Relaxed structures from a DFT study of interstitial B at the C core of the basal 30° Shockley partial in SiC (P63mc)

They can include metastable forms and reference structures, such as a clean host or a free molecule. Learned potentials proposed many of the starting structures, and made any amorphous part.

The defect in the dipole's cell (BC448Si448, charge -1), relaxed in r2SCAN:
897
Lattice="19.1785 -20.1684 -0.681 18.2296 20.1684 0.7312 0 0 12.3107" pbc="T T T"
C 15.386 -0.332 0.032
C 19.056 -2.835 0.139
Si 20.819 -2.2 0.12
Si 11.781 0.259 0.078
C 17.265 -17.956 0.2
Si 20.83 -17.332 0.209
C 20.899 -5.354 0.235
Si 19.106 -4.729 0.217
C 13.736 -2.862 0.23
C 24.434 -2.801 0.18
Si 15.482 -2.22 0.159
Si 26.209 -2.138 0.195
C 15.55 -15.434 0.288
C 20.883 -15.441 0.258
Si 19.111 -14.808 0.265
C 19.139 -12.913 0.292
C 24.499 -12.924 0.321
Si 15.584 -12.287 0.323
Si 20.925 -12.29 0.295
C 15.593 -10.403 0.319
C 20.932 -10.398 0.303
Si 17.369 -9.771 0.299
Si 22.715 -9.764 0.325
C 12.035 -7.891 0.347
C 17.363 -7.879 0.277
C 22.707 -7.862 0.317
Si 15.582 -7.258 0.289
Si 20.919 -7.245 0.28
C 15.563 -5.375 0.254
Si 13.779 -4.749 0.289
Si 24.474 -4.697 0.275
C 13.805 -12.903 0.363
C 10.258 -10.39 0.424
C 26.288 -10.404 0.388
Si 12.037 -9.771 0.37
Si 10.256 -7.275 0.407
Si 26.285 -7.213 0.393
C 10.254 -5.407 0.41
C 26.281 -5.3 0.358
Si 10.23 -2.253 0.429
C 10.216 -0.466 0.434
Si 28.071 -9.77 0.454
C 28.067 -7.856 0.48
Si 8.484 -4.781 0.518
Si 29.895 -4.7 0.546
C 31.672 -5.351 0.601
C 8.482 -2.919 0.595
C 29.939 -2.802 0.606
C 3.213 -2.845 0.686
Si 4.993 -2.219 0.68
Si 31.752 -2.192 0.695
C 5.049 -0.327 0.793
C 31.877 -0.297 0.842
Si 8.656 0.249 0.812
Si 3.31 0.312 0.804
Si 35.415 0.321 0.85
Si 30.141 0.344 0.913
C 3.416 2.204 0.893
C 8.819 2.142 1.043
C 30.201 2.242 1.027
Si 7.04 2.794 0.969
Si 33.737 2.846 0.966
C 7.081 4.693 1.013
Si 5.3 5.34 0.977
Si 7.112 7.858 1.048
Si 28.48 2.973 1.142
Si 10.7 5.294 1.13
Si 32.016 5.376 1.07
C 10.692 7.213 1.13
C 28.49 4.828 1.163
Si 26.71 5.422 1.24
C 26.709 7.299 1.232
Si 12.474 7.851 1.206
Si 28.488 7.907 1.171
C 12.465 9.754 1.218
Si 24.927 10.4 1.23
C 24.927 12.278 1.229
C 25 2.253 1.313
Si 12.531 2.781 1.334
C 12.504 4.686 1.253
C 17.869 4.726 1.35
C 23.184 4.753 1.319
Si 16.079 5.348 1.318
Si 21.405 5.373 1.338
C 16.054 7.246 1.28
C 21.385 7.264 1.308
Si 17.828 7.875 1.302
Si 23.154 7.897 1.285
C 17.818 9.765 1.294
C 23.149 9.776 1.269
Si 14.249 10.388 1.264
Si 19.597 10.399 1.296
C 14.253 12.29 1.286
C 19.602 12.292 1.307
Si 12.472 12.922 1.252
Si 17.827 12.914 1.315
Si 23.159 12.91 1.278
C 17.85 14.804 1.35
C 23.172 14.791 1.315
Si 16.079 15.437 1.347
Si 25.074 0.353 1.433
C 14.357 2.189 1.406
C 19.712 2.216 1.418
Si 17.922 2.835 1.412
Si 23.225 2.865 1.367
Si 21.409 15.432 1.351
C 16.127 17.333 1.41
Si 17.917 17.964 1.432
C 18.065 -0.322 1.544
C 23.345 -0.298 1.519
Si 19.81 0.32 1.516
C 17.991 19.859 1.515
C 12.767 -0.363 1.638
Si 14.494 0.29 1.568
C 19.925 -17.959 1.734
Si 18.163 -17.329 1.748
C 16.398 -2.848 1.7
C 21.733 -2.823 1.684
Si 18.151 -2.21 1.663
Si 23.502 -2.182 1.682
C 18.212 -15.439 1.799
Si 16.445 -14.805 1.826
Si 21.79 -14.814 1.807
C 21.817 -12.915 1.833
Si 18.251 -12.29 1.835
C 18.26 -10.402 1.837
Si 20.039 -9.769 1.838
C 14.702 -7.888 1.838
C 20.032 -7.873 1.821
Si 18.249 -7.253 1.809
C 12.913 -5.4 1.85
C 18.229 -5.366 1.768
C 23.583 -5.336 1.816
Si 16.443 -4.739 1.774
Si 21.783 -4.719 1.768
C 27.207 -2.722 1.815
Si 12.849 -2.24 1.776
C 16.47 -12.913 1.854
Si 12.924 -12.274 1.912
Si 23.606 -12.295 1.857
C 12.929 -10.398 1.901
C 23.61 -10.397 1.872
Si 14.705 -9.773 1.862
Si 25.394 -9.762 1.917
C 25.389 -7.849 1.922
Si 12.922 -7.273 1.873
Si 23.598 -7.232 1.86
Si 11.136 -4.782 1.935
Si 27.191 -4.656 1.904
C 11.116 -2.912 1.942
Si 9.365 -9.771 1.971
C 9.363 -7.897 1.954
Si 7.589 -7.275 2.028
Si 28.966 -7.226 2.037
C 7.594 -5.407 2.06
C 28.975 -5.319 2.053
Si 5.837 -4.75 2.122
Si 29.051 -2.16 2.146
Si 32.58 -4.723 2.165
C 5.86 -2.861 2.195
C 32.629 -2.826 2.233
Si 7.644 -2.252 2.159
Si 2.344 -2.208 2.237
Si 34.428 -2.201 2.276
C 7.712 -0.364 2.299
C 2.41 -0.313 2.324
Si 0.661 0.318 2.336
Si 5.976 0.29 2.338
Si 27.635 0.55 2.347
C 34.515 -0.306 2.377
Si 32.759 0.329 2.409
C 29.273 -0.293 2.457
C 6.106 2.182 2.474
C 32.842 2.22 2.501
Si 4.335 2.823 2.451
C 4.388 4.717 2.501
Si 9.787 2.727 2.627
Si 31.091 2.862 2.568
C 9.797 4.651 2.639
C 31.124 4.75 2.615
Si 8.004 5.307 2.572
C 8.009 7.222 2.593
C 27.62 2.369 2.705
Si 29.369 5.42 2.694
C 29.376 7.296 2.702
Si 9.794 7.849 2.658
C 9.787 9.756 2.683
Si 11.57 10.391 2.748
Si 25.852 2.919 2.823
C 25.828 4.792 2.797
Si 13.4 5.328 2.792
Si 24.054 5.398 2.843
C 13.378 7.233 2.759
C 18.722 7.255 2.848
C 24.044 7.282 2.821
Si 15.156 7.865 2.809
Si 20.494 7.884 2.845
Si 25.818 7.905 2.778
C 15.145 9.759 2.808
C 20.486 9.77 2.833
C 25.816 9.778 2.761
Si 16.926 10.393 2.831
Si 22.263 10.403 2.813
C 11.569 12.3 2.775
C 16.931 12.291 2.848
C 22.267 12.291 2.819
Si 15.152 12.914 2.836
Si 20.495 12.915 2.848
C 11.623 2.136 2.867
C 22.361 2.23 2.925
Si 15.251 2.823 2.93
Si 20.58 2.847 2.944
C 15.198 4.716 2.858
C 20.53 4.736 2.888
Si 18.747 5.36 2.883
C 15.176 14.807 2.869
C 20.515 14.801 2.883
Si 18.748 15.436 2.899
C 26.055 -0.247 2.988
Si 22.449 0.335 3.038
C 17.054 2.208 2.962
C 18.79 17.329 2.96
C 15.454 -0.335 3.098
C 20.705 -0.311 3.078
Si 17.177 0.311 3.068
C 19.055 -2.835 3.22
Si 15.509 -2.222 3.231
Si 20.817 -2.199 3.2
Si 11.823 0.235 3.162
C 17.265 -17.957 3.278
Si 20.832 -17.333 3.286
C 20.884 -15.442 3.336
Si 19.112 -14.809 3.343
C 15.574 -5.381 3.331
C 20.899 -5.355 3.314
Si 19.107 -4.729 3.295
C 13.771 -2.878 3.299
C 24.449 -2.788 3.256
Si 26.236 -2.118 3.278
C 15.551 -15.434 3.365
C 13.806 -12.904 3.44
C 19.14 -12.914 3.37
C 24.5 -12.926 3.398
Si 15.585 -12.289 3.4
Si 20.925 -12.291 3.373
C 15.594 -10.406 3.397
C 20.932 -10.399 3.381
Si 12.038 -9.775 3.447
Si 17.371 -9.773 3.377
Si 22.715 -9.765 3.404
C 12.036 -7.898 3.424
C 17.367 -7.882 3.355
C 22.707 -7.864 3.395
Si 15.587 -7.263 3.367
Si 20.919 -7.245 3.358
C 26.283 -5.3 3.435
Si 13.793 -4.763 3.363
Si 24.48 -4.691 3.352
C 10.257 -10.39 3.503
C 26.288 -10.405 3.466
Si 28.071 -9.771 3.532
Si 10.254 -7.291 3.481
Si 26.286 -7.213 3.47
C 10.251 -5.431 3.484
Si 10.262 -2.346 3.53
C 28.067 -7.856 3.557
Si 8.483 -4.79 3.592
Si 29.893 -4.701 3.629
C 31.671 -5.351 3.68
C 8.487 -2.921 3.666
C 29.934 -2.804 3.696
C 3.212 -2.845 3.761
Si 4.992 -2.218 3.751
Si 31.746 -2.188 3.78
Si 8.607 0.237 3.819
C 5.059 -0.326 3.855
C 31.857 -0.294 3.939
Si 3.317 0.311 3.873
Si 35.418 0.321 3.927
C 10.28 -0.527 3.986
Si 30.1 0.352 4.008
C 3.419 2.203 3.97
Si 7.042 2.792 4.042
Si 33.737 2.846 4.044
C 8.827 2.128 4.1
C 30.203 2.24 4.111
C 7.086 4.69 4.089
Si 5.302 5.338 4.054
Si 32.017 5.375 4.148
Si 7.113 7.857 4.125
Si 28.474 2.929 4.229
C 28.486 4.803 4.244
Si 10.708 5.302 4.198
C 10.694 7.217 4.205
Si 28.487 7.908 4.249
C 12.511 4.69 4.32
Si 26.712 5.416 4.318
C 26.709 7.295 4.309
Si 12.476 7.853 4.283
C 12.466 9.755 4.295
C 23.15 9.776 4.346
Si 14.249 10.389 4.341
Si 24.927 10.402 4.308
C 24.929 12.282 4.307
Si 12.472 12.921 4.33
C 25 2.262 4.388
Si 12.552 2.791 4.393
Si 23.225 2.866 4.443
C 17.869 4.726 4.43
C 23.183 4.754 4.397
Si 16.078 5.348 4.398
Si 21.405 5.373 4.416
C 16.054 7.246 4.359
C 21.384 7.265 4.386
Si 17.828 7.875 4.381
Si 23.154 7.898 4.362
C 17.818 9.765 4.372
Si 19.597 10.399 4.374
C 14.253 12.291 4.364
C 19.602 12.292 4.385
Si 17.827 12.914 4.393
Si 23.159 12.91 4.354
C 17.85 14.804 4.427
C 23.172 14.791 4.39
Si 16.08 15.437 4.424
Si 21.409 15.432 4.428
Si 25.113 0.37 4.495
C 14.378 2.193 4.472
C 19.713 2.216 4.499
Si 17.923 2.836 4.494
C 16.129 17.333 4.487
Si 17.918 17.963 4.509
C 12.895 -0.366 4.646
C 18.064 -0.32 4.637
C 23.365 -0.289 4.581
Si 14.571 0.297 4.609
Si 19.809 0.32 4.603
C 17.995 19.859 4.592
Si 18.153 -2.209 4.746
C 19.928 -17.96 4.812
Si 18.164 -17.33 4.826
C 18.229 -5.366 4.847
Si 21.785 -4.717 4.845
C 16.4 -2.846 4.786
C 21.736 -2.82 4.76
Si 12.889 -2.26 4.832
Si 23.506 -2.174 4.755
C 18.213 -15.44 4.877
Si 16.445 -14.806 4.905
Si 21.791 -14.815 4.885
C 16.47 -12.913 4.933
C 21.818 -12.916 4.911
Si 18.251 -12.291 4.914
Si 23.608 -12.298 4.935
C 18.26 -10.403 4.916
Si 14.708 -9.778 4.94
Si 20.039 -9.769 4.916
C 14.709 -7.896 4.916
C 20.032 -7.873 4.899
Si 12.932 -7.287 4.95
Si 18.249 -7.253 4.888
Si 23.599 -7.232 4.936
C 12.934 -5.424 4.926
C 23.584 -5.336 4.89
Si 16.444 -4.739 4.854
C 27.198 -2.732 4.896
Si 12.924 -12.274 4.99
C 12.93 -10.398 4.98
C 23.611 -10.399 4.95
Si 25.395 -9.763 4.995
C 9.363 -7.896 5.036
C 25.389 -7.849 4.999
Si 11.159 -4.836 5
Si 27.189 -4.659 4.982
C 11.18 -3.012 4.982
Si 9.365 -9.771 5.051
Si 7.591 -7.271 5.108
Si 28.965 -7.227 5.115
C 7.594 -5.397 5.14
C 28.973 -5.323 5.132
Si 5.832 -4.751 5.198
Si 32.582 -4.725 5.242
Si 7.618 -2.247 5.224
Si 29.022 -2.149 5.225
C 5.848 -2.865 5.268
C 32.634 -2.829 5.309
Si 2.347 -2.208 5.314
C 7.652 -0.364 5.317
Si 34.431 -2.202 5.352
C 2.422 -0.314 5.4
Si 0.666 0.317 5.413
Si 5.956 0.297 5.417
C 29.161 -0.263 5.518
C 34.523 -0.307 5.451
Si 32.771 0.331 5.477
C 6.107 2.181 5.547
Si 4.338 2.825 5.528
C 10.356 -0.506 5.59
C 32.846 2.221 5.578
Si 31.095 2.864 5.643
C 4.39 4.716 5.578
Si 8.006 5.303 5.649
Si 9.821 2.757 5.683
C 9.807 4.664 5.706
C 31.125 4.752 5.692
C 8.009 7.219 5.67
Si 9.795 7.845 5.737
C 27.591 2.373 5.778
Si 29.371 5.422 5.763
C 13.375 7.23 5.838
C 29.377 7.297 5.777
C 9.788 9.753 5.761
C 25.816 9.778 5.838
Si 11.57 10.39 5.826
C 11.666 2.163 5.928
Si 25.838 2.929 5.898
C 15.194 4.714 5.94
C 25.822 4.798 5.876
Si 13.395 5.325 5.873
Si 24.051 5.401 5.921
C 18.722 7.255 5.926
C 24.042 7.284 5.898
Si 15.154 7.864 5.887
Si 20.494 7.884 5.923
Si 25.817 7.905 5.854
C 15.144 9.758 5.886
C 20.486 9.77 5.91
Si 16.925 10.393 5.909
Si 22.263 10.403 5.891
C 11.569 12.299 5.853
C 16.931 12.29 5.926
C 22.267 12.291 5.896
Si 15.153 12.914 5.913
Si 20.495 12.915 5.925
C 15.177 14.806 5.947
C 25.949 -0.285 6.044
C 17.046 2.207 6.043
C 22.364 2.23 6.004
Si 15.244 2.823 6.011
Si 20.582 2.847 6.024
C 20.53 4.736 5.967
Si 18.747 5.36 5.963
C 20.515 14.801 5.961
Si 18.748 15.436 5.977
C 18.791 17.33 6.038
Si 11.937 0.269 6.084
Si 22.46 0.335 6.109
Si 27.59 0.554 6.142
C 15.423 -0.331 6.199
C 20.713 -0.311 6.158
Si 17.161 0.311 6.162
C 19.057 -2.834 6.301
C 24.433 -2.801 6.335
Si 15.503 -2.219 6.317
Si 20.82 -2.199 6.279
C 17.265 -17.957 6.356
Si 20.835 -17.335 6.364
C 15.55 -15.434 6.444
C 20.886 -15.443 6.413
Si 19.113 -14.81 6.421
C 19.141 -12.914 6.448
C 17.365 -7.881 6.433
Si 15.586 -7.261 6.444
Si 20.92 -7.245 6.436
C 15.571 -5.378 6.41
C 20.9 -5.354 6.391
Si 13.79 -4.758 6.443
Si 19.107 -4.729 6.374
Si 24.474 -4.697 6.431
C 13.76 -2.868 6.388
Si 10.261 -2.269 6.437
Si 26.208 -2.138 6.35
C 13.805 -12.904 6.519
C 24.503 -12.932 6.476
Si 15.585 -12.288 6.48
Si 20.926 -12.292 6.451
C 15.594 -10.405 6.477
C 20.933 -10.4 6.459
C 26.289 -10.406 6.544
Si 12.037 -9.773 6.527
Si 17.37 -9.772 6.455
Si 22.715 -9.765 6.481
C 12.034 -7.893 6.503
C 22.707 -7.863 6.472
Si 26.285 -7.214 6.549
C 26.281 -5.301 6.514
Si 8.95 0.27 6.488
C 10.257 -10.39 6.581
Si 28.071 -9.772 6.61
C 28.067 -7.857 6.635
Si 10.252 -7.283 6.564
C 10.248 -5.418 6.559
Si 8.487 -4.763 6.667
Si 29.895 -4.7 6.701
C 8.485 -2.866 6.736
C 31.672 -5.351 6.756
C 3.214 -2.844 6.839
C 29.939 -2.802 6.761
Si 4.994 -2.218 6.829
Si 31.752 -2.192 6.85
C 5.072 -0.329 6.943
C 31.877 -0.297 6.998
Si 3.323 0.31 6.957
Si 35.416 0.321 7.005
C 3.424 2.201 7.048
Si 30.141 0.344 7.068
C 8.87 2.124 7.135
Si 7.065 2.759 7.109
Si 33.737 2.845 7.122
Si 5.309 5.329 7.132
C 30.201 2.242 7.183
C 7.095 4.671 7.165
Si 32.016 5.375 7.226
Si 7.114 7.854 7.204
Si 28.48 2.973 7.298
C 28.49 4.828 7.318
Si 10.699 5.29 7.288
C 10.69 7.209 7.287
Si 28.488 7.907 7.327
C 12.502 4.689 7.407
Si 26.71 5.422 7.395
C 16.053 7.245 7.438
C 26.708 7.298 7.387
Si 12.473 7.849 7.363
Si 23.154 7.898 7.44
C 12.465 9.752 7.373
C 17.818 9.765 7.45
C 23.15 9.777 7.424
Si 14.248 10.388 7.419
Si 24.927 10.402 7.385
C 14.252 12.29 7.442
C 24.928 12.282 7.383
Si 12.472 12.921 7.407
Si 23.158 12.909 7.432
C 25 2.253 7.469
Si 12.535 2.791 7.486
Si 23.225 2.865 7.524
C 17.867 4.726 7.508
C 23.184 4.753 7.475
Si 16.076 5.347 7.478
Si 21.405 5.373 7.495
C 21.385 7.265 7.464
Si 17.828 7.875 7.459
Si 19.597 10.399 7.451
C 19.602 12.292 7.463
Si 17.827 12.914 7.471
C 17.85 14.804 7.505
C 23.171 14.79 7.467
Si 16.08 15.437 7.502
Si 21.408 15.432 7.506
Si 25.075 0.353 7.59
C 14.352 2.191 7.555
C 19.709 2.216 7.577
Si 17.919 2.835 7.573
C 16.128 17.333 7.565
Si 17.918 17.963 7.587
C 12.713 -0.355 7.732
C 18.058 -0.321 7.717
C 23.346 -0.298 7.677
Si 14.474 0.295 7.698
Si 19.807 0.32 7.682
C 17.994 19.859 7.669
C 21.733 -2.823 7.841
Si 18.15 -2.209 7.826
Si 23.502 -2.182 7.839
C 19.927 -17.959 7.888
Si 18.164 -17.329 7.903
C 18.227 -5.365 7.925
Si 16.441 -4.737 7.933
Si 21.784 -4.719 7.924
C 16.394 -2.844 7.867
Si 12.839 -2.24 7.908
C 18.213 -15.439 7.954
Si 16.445 -14.805 7.982
Si 21.793 -14.817 7.962
C 16.47 -12.913 8.01
C 21.819 -12.917 7.988
Si 18.252 -12.29 7.991
Si 23.608 -12.299 8.012
C 18.26 -10.402 7.994
C 23.611 -10.399 8.027
Si 14.704 -9.771 8.018
Si 20.039 -9.768 7.993
C 14.699 -7.884 7.993
C 20.032 -7.872 7.977
Si 12.919 -7.266 8.027
Si 18.248 -7.252 7.965
Si 23.599 -7.232 8.016
C 12.907 -5.388 8.002
C 23.583 -5.336 7.972
C 11.097 -2.874 8.033
C 27.207 -2.722 7.97
Si 12.924 -12.273 8.068
C 12.928 -10.397 8.058
Si 9.365 -9.768 8.129
Si 25.395 -9.763 8.072
C 9.364 -7.893 8.115
C 25.389 -7.85 8.077
Si 11.13 -4.765 8.063
Si 27.191 -4.656 8.059
Si 7.59 -7.269 8.181
Si 28.966 -7.226 8.192
C 7.596 -5.394 8.211
C 28.975 -5.319 8.209
B 9.087 -0.36 8.238
Si 5.83 -4.757 8.277
Si 32.58 -4.723 8.32
Si 29.051 -2.16 8.301
C 5.837 -2.87 8.35
C 32.629 -2.826 8.389
Si 7.604 -2.286 8.364
Si 2.346 -2.208 8.393
Si 34.428 -2.202 8.431
C 2.415 -0.313 8.476
C 34.515 -0.306 8.531
Si 0.664 0.318 8.489
Si 5.979 0.284 8.509
Si 27.635 0.55 8.503
C 29.273 -0.294 8.612
Si 32.759 0.329 8.564
C 6.126 2.173 8.626
Si 4.346 2.818 8.605
C 7.633 -0.423 8.735
C 32.842 2.219 8.656
Si 31.091 2.862 8.724
C 4.393 4.712 8.655
Si 8.002 5.297 8.727
C 8.008 7.215 8.748
Si 9.788 2.7 8.79
C 9.79 4.631 8.794
C 31.124 4.75 8.771
Si 29.37 5.42 8.849
Si 9.792 7.844 8.815
C 9.787 9.753 8.839
C 27.62 2.369 8.86
C 13.375 7.23 8.917
C 29.377 7.296 8.858
Si 25.818 7.906 8.933
C 25.816 9.779 8.915
Si 11.569 10.389 8.903
C 11.569 12.299 8.931
C 11.623 2.145 9.02
Si 25.853 2.919 8.979
C 15.19 4.712 9.017
C 20.529 4.736 9.044
C 25.828 4.792 8.952
Si 13.392 5.325 8.953
Si 18.746 5.36 9.04
Si 24.055 5.398 8.998
C 18.722 7.255 9.004
C 24.044 7.283 8.976
Si 15.154 7.864 8.965
Si 20.494 7.885 9.001
C 15.144 9.758 8.964
C 20.486 9.77 8.988
Si 16.925 10.393 8.987
Si 22.262 10.404 8.969
C 16.931 12.29 9.004
C 22.267 12.291 8.974
Si 15.152 12.914 8.991
Si 20.495 12.915 9.003
C 15.176 14.807 9.024
C 20.515 14.801 9.039
C 26.056 -0.247 9.143
C 17.037 2.205 9.12
C 22.359 2.23 9.081
Si 15.234 2.818 9.093
Si 20.579 2.847 9.101
Si 18.748 15.436 9.055
C 18.791 17.33 9.116
C 20.704 -0.312 9.237
Si 17.135 0.309 9.23
Si 22.448 0.335 9.195
C 15.379 -0.331 9.264
Si 11.786 0.251 9.258
C 17.265 -17.956 9.432
Si 20.833 -17.332 9.44
C 19.054 -2.835 9.379
C 24.45 -2.788 9.412
Si 15.48 -2.219 9.391
Si 20.816 -2.2 9.358
Si 26.237 -2.118 9.434
C 10.093 -0.482 9.406
C 15.551 -15.434 9.52
C 20.884 -15.441 9.49
Si 19.112 -14.809 9.498
C 19.14 -12.913 9.526
Si 20.926 -12.291 9.527
C 20.932 -10.399 9.536
Si 17.369 -9.77 9.532
C 17.361 -7.878 9.51
C 22.706 -7.864 9.55
Si 15.58 -7.256 9.522
Si 20.919 -7.245 9.514
C 15.56 -5.373 9.487
C 20.898 -5.355 9.47
Si 13.776 -4.746 9.521
Si 19.105 -4.729 9.452
Si 24.48 -4.691 9.508
C 13.73 -2.856 9.46
C 13.806 -12.903 9.596
C 24.5 -12.927 9.554
Si 15.584 -12.286 9.556
C 15.592 -10.402 9.553
C 26.288 -10.406 9.621
Si 12.037 -9.769 9.603
Si 22.715 -9.765 9.558
C 12.035 -7.889 9.58
Si 10.258 -7.273 9.637
Si 26.286 -7.213 9.625
C 10.256 -5.402 9.634
C 26.284 -5.301 9.59
Si 10.216 -2.321 9.633
C 10.258 -10.387 9.658
Si 28.071 -9.771 9.687
C 28.067 -7.857 9.712
C 31.671 -5.352 9.835
Si 8.48 -4.796 9.758
Si 29.893 -4.701 9.784
C 8.474 -2.943 9.842
C 3.21 -2.845 9.919
C 29.935 -2.804 9.851
Si 4.987 -2.213 9.916
Si 31.747 -2.188 9.935
C 5.04 -0.322 10.017
Si 3.308 0.313 10.033
C 31.857 -0.294 10.094
Si 35.418 0.321 10.081
C 3.42 2.205 10.123
Si 8.604 0.239 10.247
Si 30.101 0.352 10.163
Si 7.04 2.788 10.208
Si 33.737 2.846 10.198
C 7.084 4.687 10.247
Si 5.302 5.336 10.211
C 8.825 2.122 10.295
C 30.204 2.24 10.267
Si 32.017 5.376 10.303
Si 7.112 7.855 10.281
Si 28.474 2.929 10.384
C 28.486 4.804 10.4
Si 10.695 5.287 10.364
C 10.689 7.208 10.362
Si 12.472 7.848 10.44
Si 28.487 7.91 10.405
C 25 2.262 10.543
C 12.499 4.685 10.482
Si 26.712 5.417 10.473
C 16.053 7.244 10.514
C 21.385 7.265 10.541
C 26.71 7.296 10.464
Si 17.828 7.875 10.536
Si 23.155 7.898 10.517
C 12.464 9.752 10.451
C 17.818 9.764 10.527
C 23.15 9.777 10.501
Si 14.248 10.388 10.497
Si 19.596 10.399 10.529
Si 24.927 10.403 10.462
C 14.252 12.29 10.519
C 19.602 12.292 10.54
C 24.929 12.284 10.46
Si 12.472 12.921 10.485
Si 17.827 12.914 10.548
Si 23.158 12.91 10.511
C 23.171 14.79 10.547
Si 25.114 0.37 10.65
C 14.346 2.19 10.635
Si 12.524 2.784 10.571
Si 17.916 2.833 10.649
Si 23.226 2.866 10.598
C 17.866 4.725 10.585
C 23.184 4.754 10.552
Si 16.075 5.345 10.554
Si 21.406 5.374 10.571
C 17.851 14.804 10.583
Si 16.08 15.437 10.579
Si 21.408 15.432 10.584
C 16.129 17.333 10.642
C 23.366 -0.289 10.735
C 19.707 2.215 10.653
Si 17.919 17.963 10.664
C 17.995 19.859 10.745
C 12.713 -0.35 10.839
C 18.044 -0.322 10.787
Si 14.458 0.292 10.786
Si 19.797 0.319 10.755
C 16.384 -2.843 10.939
C 21.737 -2.821 10.915
Si 18.142 -2.21 10.9
Si 23.507 -2.175 10.91
C 19.926 -17.959 10.966
Si 18.163 -17.329 10.981
C 18.212 -15.439 11.032
Si 21.789 -14.813 11.04
Si 18.246 -7.252 11.043
C 18.224 -5.364 11.002
C 23.585 -5.336 11.046
Si 16.436 -4.736 11.009
Si 21.786 -4.717 11
Si 12.831 -2.232 11.001
Si 16.444 -14.805 11.06
C 16.469 -12.912 11.087
C 21.816 -12.914 11.066
Si 12.924 -12.272 11.144
Si 18.251 -12.289 11.068
Si 23.606 -12.296 11.09
C 12.928 -10.396 11.135
C 18.259 -10.401 11.071
C 23.61 -10.397 11.105
Si 14.704 -9.77 11.095
Si 20.039 -9.768 11.071
Si 25.395 -9.762 11.15
C 14.699 -7.885 11.071
C 20.03 -7.872 11.054
Si 12.92 -7.267 11.106
Si 23.599 -7.232 11.091
C 12.908 -5.392 11.082
Si 27.189 -4.659 11.137
C 27.198 -2.732 11.051
Si 9.367 -9.766 11.206
C 9.366 -7.888 11.19
C 25.389 -7.849 11.154
Si 11.132 -4.772 11.161
C 11.106 -2.903 11.156
Si 7.588 -7.276 11.264
Si 28.965 -7.227 11.27
C 7.591 -5.41 11.298
C 28.973 -5.323 11.287
Si 5.834 -4.752 11.356
Si 32.582 -4.724 11.397
C 5.849 -2.864 11.428
Si 7.624 -2.249 11.42
Si 29.022 -2.149 11.38
C 32.634 -2.829 11.464
Si 2.344 -2.208 11.472
Si 34.431 -2.202 11.507
C 2.411 -0.313 11.559
C 34.523 -0.307 11.606
Si 0.661 0.318 11.569
Si 5.937 0.294 11.584
Si 32.771 0.331 11.632
C 7.638 -0.37 11.657
C 29.161 -0.263 11.673
C 6.097 2.185 11.71
C 32.846 2.221 11.733
Si 4.331 2.827 11.685
C 4.386 4.719 11.734
Si 31.095 2.864 11.798
C 31.125 4.752 11.847
Si 8.002 5.306 11.808
C 8.007 7.221 11.826
C 27.592 2.373 11.934
Si 9.79 2.727 11.886
C 9.793 4.651 11.876
Si 29.371 5.423 11.918
C 29.377 7.298 11.932
Si 9.793 7.845 11.892
C 9.787 9.754 11.916
C 25.822 4.799 12.031
Si 13.392 5.322 12.03
C 13.375 7.228 11.993
Si 15.153 7.863 12.042
Si 25.818 7.907 12.009
C 15.144 9.758 12.041
C 25.817 9.781 11.992
Si 11.569 10.39 11.981
Si 22.263 10.403 12.046
C 11.569 12.299 12.008
C 11.627 2.159 12.106
Si 25.838 2.93 12.053
C 15.191 4.711 12.094
C 20.531 4.736 12.12
Si 18.747 5.36 12.116
Si 24.052 5.402 12.076
C 18.723 7.255 12.08
C 24.043 7.285 12.054
Si 20.494 7.884 12.078
C 20.486 9.77 12.066
Si 16.925 10.393 12.064
C 16.931 12.29 12.081
C 22.267 12.291 12.052
Si 15.152 12.913 12.068
Si 20.495 12.915 12.081
C 15.177 14.806 12.102
C 20.515 14.801 12.117
Si 18.748 15.436 12.133
C 25.949 -0.285 12.199
C 17.038 2.205 12.197
C 22.364 2.23 12.157
Si 15.235 2.817 12.17
Si 20.581 2.847 12.176
C 18.789 17.33 12.194
C 20.712 -0.312 12.306
Si 17.137 0.309 12.307
Si 22.46 0.335 12.261
Si 27.59 0.554 12.297
